Computed values

formula, symmetry, system, functional, remark, substitution energy [eV]
M'-GdO4Ta, -, "Ge at the Ta position (GeTa), substitution level 1/4", PET-OMat-S (machine-learned potential), -, 6.15
Ti2Ir2Co2ZnIn, P-4m2, "Sn substituting for In, 1 in 4", GGA-PBEsol, -, -0.31
NiRuY2, "P4/mmm, #123", "Ta at the Y position (TaY), substitution level 1/16", r2SCAN+rVV10+SOC, -, 0.23
Al2GeN4Zn, "I-42m, #121", "Ag at the Zn position (AgZn), substitution level 1/5", LDA, doubtful: it includes the strain energy of another functional's geometry, 3.67
CdS2Zn, "Cm, #8", "Bi at the Cd position (BiCd) (site 1 of 2), substitution level 1/8", MACE-MPA-0 (machine-learned potential), -, 1.78
SSe6TeW4, "P3m1, #156", "I at the Te position (ITe), substitution level 1/4", r2SCAN+D3(BJ), -, 1.16
Co3MoRu3W, "P-6m2, #187", "Ni at the Ru position (NiRu), substitution level 1/9", AM05, doubtful: it includes the strain energy of another functional's geometry, -0.25
AsMgNi2O6, "R3, #146", "Si at the As position (SiAs), substitution level 1/4", HSE, "doubtful: the cells may differ in a second way, such as a distortion that only some of them made, so their differences needn't come from the stated change", -4.55
Cu2Ge2Mg2Y, "R-3m, #166", "Sb at the Ge position (SbGe), substitution level 1/8", GGA-PBEsol, -, 0.50
Au2Nb3, "I4/mmm, #139", "Ge at the Au position (GeAu), substitution level 1/10", GGA-PBEsol, -, 0.12
Br2NbS2, -, "I at the Br position (IBr) in a sheet, substitution level 1/12", r²SCAN, -, 0.56
Ge4La2Ni3Pt, "C222, #21", "Si at the Ge position (SiGe) (site 1 of 3), substitution level 1/12", GGA-PBEsol, -, -0.23
Cu3S4Sb, "P-43m, #215", "Mg at the Cu position (MgCu), substitution level 1/12", r²SCAN, -, -1.96
PtSTe3Ti, "P3m1, #156", "P at the S position (PS), substitution level 1/4", r²SCAN, doubtful: it includes the strain energy of another functional's geometry, 1.29
BaCuSi, "P-6m2, #187", "Pd at the Cu position (PdCu), substitution level 1/12", GGA-PBEsol, -, -0.90
Ca2RaSb2, "P-3m1, #164", "Sn at the Sb position (SnSb), substitution level 1/12", GGA-PBEsol, -, 1.92
IrPZr2, "P-1, #2", "Ti at the Zr position (TiZr) (next to 3 Ir and 4 P), substitution level 1/16", GGA-PBEsol, -, 0.60
WSi5C6, P2, "B substituting for C (next to 3 Si and 1 W), 1 in 12", r²SCAN, -, 0.20
Au3BiIn3Sb2, "P3m1, #156", "Ga at the Au position (GaAu) (next to 4 In and 4 Sb), substitution level 1/12", r2SCAN+SOC, doubtful: it includes the strain energy of another functional's geometry, 0.51
Ag2GeS3, Cmc21, "Sn substituting for Ge, 1 in 6", SG4, doubtful: it includes the strain energy of another functional's geometry, 0.02
AgAuGa2Se4, "I-4, #82", "Cd at the Ag position (CdAg), substitution level 1/5", TM, doubtful: it includes the strain energy of another functional's geometry, 0.14
Mo2O8Zr, "C2/m, #12", "Ta at the Zr position (TaZr), substitution level 1/4", MS1, doubtful: it includes the strain energy of another functional's geometry, 2.58
CoGeMnRh, "F-43m, #216", "Pt at the Rh position (PtRh), substitution level 1/8", r²SCAN, -, 0.12
Ba2Ge2RhRu, "P-4m2, #115", "Ni at the Rh position (NiRh), substitution level 1/4", GGA-PBEsol, -, 0.78